formula & space group & case & functional & remark & result \\
\hline
the reaction Co(CO)3(NO)(g) + 3 SiH3Cl(g) → CoSi2(s) + SiHCl3(g) + 3 CO(g) + 4 H2(g) + NO(g) & - & - & r²SCAN+rVV10//rev-vdW-DF2 & this method missed its lab check, putting depositions too far uphill & electronic reaction energy ΔEr 1.83 eV; reaction Gibbs energy at 200 °C with all gaseous species at partial pressures of 1 bar -1.28 eV; reaction Gibbs energy at 300 °C with all gaseous species at partial pressures of 1 bar -1.85 eV; reaction Gibbs energy at 400 °C with all gaseous species at partial pressures of 1 bar -2.43 eV \\
reaction NH3* → NH2* + H* on Ru(0001) precovered with 1.9 chd per nm² & - & 1.59 nm² cell, chd: 1,3-cyclohexadiene & harmonic transition-state theory on RPBE//rev-vdW-DF2 & - & log10 of the forward rate constant in s⁻¹ at 200 °C 2.3; log10 of the forward rate constant in s⁻¹ at 300 °C 4.2; log10 of the forward rate constant in s⁻¹ at 400 °C 5.6; lg(k_rev/s⁻¹) at 300 °C, site-normalised, unit coverages 1.2 \\
one Ca atom on suspended single-layer 1H-MoS2 with a vacancy cluster of one Mo plus three nearest-neighbour S atoms, cut from the top face & - & - & HSE06+rVV10 on r²SCAN+rVV10 geometries & not checked against measurements; leaving the opening costs more & through-layer migration barrier for an atom landing on the upper face, relative to its landing site 1.11 eV; through-layer migration barrier for an atom landing on the lower face, relative to its landing site 1.11 eV \\
wurtzite GaN & P63mc & Ni_Ga defect, charge q = 0, 2S = 3, n_def = 1×10²⁰ cm⁻³ & r²SCAN + T-matrix and Boltzmann transport & this method missed its lab check; leaves out scattering by the defect's spin or reorientation & mode-averaged phonon-defect scattering rate at ν = 1 THz 0.0057 ns⁻¹; mode-averaged phonon-defect scattering rate at ν = 1.5 THz 0.031 ns⁻¹; mode-averaged phonon-defect scattering rate at ν = 2 THz 0.10 ns⁻¹; mode-averaged phonon-defect scattering rate at ν = 3 THz 0.60 ns⁻¹; mode-averaged phonon-defect scattering rate at ν = 4 THz 2.4 ns⁻¹; mode-averaged phonon-defect scattering rate at ν = 6 THz 5.9 ns⁻¹ \\
reaction Rh(CH2CHCHCH2)(Cp)* → Rh(CH2CHCCH2)(Cp)* + H* on Rh(111) & - & - & rev-vdW-DF2 & - & length of the breaking C-H bond in the transition state 1.49 Å; magnitude of the imaginary frequency at the transition state in the rigid-slab approximation 719 cm-1; Bader charge on the adsorbate in the transition state (net) -0.06 e; E_ZPE(TS) − E_ZPE(IS) -0.17 eV \\
gaseous AuCl(NH3) & - & - & PBE0-D3(BJ) & - & permanent electric dipole moment 8.73 D; energy of the highest-lying occupied molecular orbital -6.94 eV; calculated HOMO-LUMO separation 5.58 eV; zero-point vibrational correction 106.2 kJ mol⁻¹; S⦵(298 K) 301 J/(mol K); strongest IR band position (harmonic) 1244 cm-1 \\
an O vacancy in amorphous InGaZnO4 of low density (5.53 g/cm³) & - & 168-atom sample no. 7 & HISS & a learned potential made the glass; not checked against measurements; the highest saddle's energy is only estimated & effective long-range hopping barrier with the deepest site as energy zero, charge +2 1.82 eV \\
zinc-blende SiC & - & O_C defect, 3C polytype, charge +1, spin 1/2, about Td symmetry, nucleus: O with 4 Si at 1.99 to 2.02 Å, part of the defect, 1.99 Å from the atom with the most spin & DFT-HSE06 & the cell is far too small for this state & ¹⁷O A_iso -117 MHz; anisotropic part b of the ¹⁷O hyperfine interaction (A∥ = a_iso + 2b) 0.00 MHz; ¹⁷O NQCC 0.00 MHz; spin-up minus spin-down electron count in the atom's Voronoi cell 0.020 electrons; s-orbital spin population in the atom's PAW sphere 0.012 electrons; p-orbital spin population in the atom's PAW sphere -0.004 electrons \\